Calculated properties

Compound, Space group, Theory, D(E) averaged from about 0.2 eV below to about 0.2 eV above EF [states/eV per atom]
Cu1 Zn5, R32, DFT (PBEsol), 0.162